Calculated properties

Compound	Symmetry	Method	Result
trigonal vanadium chloride (VCl$_{3}$)	P$\bar{3}$1m, no. 162	r²SCAN	magnetization M 0.50 μB per atom
orthorhombic cesium lithium bromide (Cs$_{3}$Li$_{2}$Br$_{5}$)	Imm2, no. 44	DFT-LDA	calculated largest spacing between adjacent energy levels near the Fermi level 3.917 eV; calculated occupied-unoccupied gap 3.917 eV